Simulation summary

- amorphous InGaZnO4, In atom (bonded to 5 O; to 6 O without the defect; 2.38 Å from the defect) at an O vacancy holding one H (charge +1; as H on metal; the missing O was bonded to 3 In and 1 Zn; nearest metals Zn at 1.8 Å, In at 2.1 Å, In at 2.4 Å, In at 2.5 Å and Ga at 3.6 Å): r2SCAN (remark: not checked against measurements; a learned potential made the glass; without the cell's charged background, about 0.2 eV higher per unit of positive charge; with the core hole its sign may differ) In 1s binding energy shift in the initial-state approximation, relative to the In mean in the pristine film 0.48 eV, In 1s binding energy shift in the initial-state approximation, relative to the same atom without the defect 0.50 eV
- tetragonal SrTiO3(001) (clean, SrO-terminated), etch step CH2F2(g) → CH2F (on 1 O and 1 Sr) + F (on 2 Sr) (CH2F2 breaking its C-F bond), A = 1.21 nm² per surface cell: r²SCAN+rVV10 (remark: not checked against measurements) adsorption energy of the reactant in the initial state, negative when bound -0.56 eV, ΔE from the separated reactants to the product -2.37 eV
- wurtzite AlN (P63mc), C on N's site next to a vacancy of N, charge +1, spin 1/2, about Cs symmetry, nucleus: Al with 4 N at 1.87 to 1.91 Å, 2.98 Å from the atom with the most spin, mean of 2 alike: HSE06 (remark: the sign means little, as η is near 1) ²⁷Al C_Q -3.04 MHz, EFG asymmetry parameter η 0.93
- bcc Mo symmetric tilt Σ9 (114)/[1-10] GB with Re solute, one solute per 0.84 nm² of GB, occupying the Mo site that is most compressed: r2SCAN (remark: this method missed its lab check) energy change on moving the solute from a substitutional site in bulk Mo to the segregation site -0.56 eV
- dissociation of SiCl3OCH(CH2N(CH3)2)(CH3)* into SiCl2OCH(CH2N(CH3)2)(CH3)* and Cl* on Ni-terminated δ-Ni2Si(100) (cell axes b < a < c): harmonic transition-state theory on optB88-vdW//rev-vdW-DF2 (remark: the same calculation in rev-vdW-DF2 missed its lab check on barriers; it probably has a faster way to split; DFT didn't follow the whole path) log₁₀ of the forward rate constant k_f (s⁻¹) at 200 °C 8.4, log₁₀ of the forward rate constant k_f (s⁻¹) at 300 °C 9.0, log₁₀ of the forward rate constant k_f (s⁻¹) at 400 °C 9.5, log10(k_rev/s⁻¹) at 300 °C, per site at unit coverages -1.9, log10 of the probability of reaction per surface impingement from the gas at 300 °C 0.0
- initially bare α-quartz SiO2(0001), closed by siloxane bridges, after adsorbing 4.9 HF per nm², 1.44 nm² cell: r²SCAN+rVV10 (remark: a rebuilt layer, which a real surface needn't reach) Q_Bader (mean) of added H bound to 1 O 0.64 e, mean length of the H-O bonds formed by added H with O coordination number 1 0.970 Å
- gaseous MoF5Cl, name: chloropentafluoromolybdenum: ωB97M-V//ωB97X-D3(BJ) cation relaxation energy (E_relaxed − E_neutral geometry) -1.38 eV, E(anion//anion) − E(anion//neutral) -0.42 eV
- MeCHO adsorbed on Ru(0001), with a full layer of H in fcc hollows, adsorbed as the whole molecule, 0.99 per square nanometre: r²SCAN+rVV10 (remark: at best metastable, as a reacted form is lower in r2SCAN+rVV10) shortest non-bonded adsorbate O to surface Ru distance 3.46 Å, largest Δd(C-O) on adsorption 0.003 Å, largest change in C–C bond distance upon adsorption -0.002 Å, largest Δd(C-H) on adsorption 0.002 Å